Simulation summary

HSE06 run on LaYCd6 (No. 123), 3/3 SL (remark: doubtful: the k-mesh, or the interpolation on it, may be too coarse) finished: DOS near E_F (about ±0.4 eV) = 0.320 states/eV per atom
r2SCAN+SOC run on LiCu3 (I4/mmm) finished: formation energy per atom = 0.00 eV per atom
BEEF-vdW run on Mn2Ga2Se5, 2D sheet, untwisted bilayer, Se over a subsurface Se site of the other layer finished: net magnetization = 1.08 Bohr magnetons per atom
PBEsol run on SrCaAgMg (No. 6), 1/1 SL finished: DOS near E_F (about ±0.4 eV) = 0.768 states/eV per atom
HSE06 run on Ni3Pd3Cd2 (No. 164), 2/2 SL (remark: doubtful: the run may have ended in a false, metastable or unconverged electronic or spin state) finished: net magnetization = 0.32 Bohr magnetons per atom
BEEF-vdW run on ZrCu (Cmmm) (remark: doubtful: it relaxed to a cell whose proportions differ from the given one's by over 8%) finished: DOS near E_F (about ±0.4 eV) = 1.150 states/eV per atom
PET-OMat-S+D3(BJ) (machine-learned potential) run on RbCsKCu3P2 (No. 166), 2/2 SL finished: C44 = 11.54 GPa, Poisson's ratio ν_H in the Hill approximation = 0.349, polycrystalline longitudinal sound velocity = 3.026 km/s, v_t (polycrystal) = 1.457 km/s, Debye temperature from elastic constants = 166.9 K
PBEsol run on SrMgO4 (No. 5) finished: electron effective mass m* = 1.33 m_0
HISS run on NiO2, 2D sheet, untwisted bilayer, O over a subsurface O site of the other layer finished: VBM depth below vacuum = 10.47 eV
TM run on Fe2Co2Ni3Pd3 (No. 6), 1/1 SL (remark: doubtful: it includes the strain energy of another functional's geometry) finished: formation energy per atom = 0.04 eV per atom
HSE06 run on ordered Ti0.75Hf0.25 (No. 194) (remark: doubtful: it includes the strain energy of another functional's geometry) finished: formation energy per atom = 0.02 eV per atom
BEEF-vdW run on Sc2Os3Co (No. 166) finished: net magnetization = 0.12 Bohr magnetons per atom
rev-vdW-DF2 run on HfTiI5Br (No. 38), 2/2 SL finished: computed electronic band gap = 0.00 eV
HSE06 run on Mn2CoIrPt4 (P4/mmm), 1 + 1 superlattice (remark: doubtful: it includes the strain energy of another functional's geometry) finished: formation energy per atom = -0.46 eV per atom
HSE06 run on YZnAsO (No. 129) finished: threshold energy for strong absorption (10 per micrometer) = 2.918 eV, 589 nm reflectivity = 29.31 %, n(589 nm) = 3.361, Im(ñ) at 589 nm = 0.003, n(193 nm) = 1.218, Im(ñ) at 193 nm = 2.096
HSEsol run on YbPt2As2 (Fmmm) finished: DOS near E_F (about ±0.4 eV) = 0.374 states/eV per atom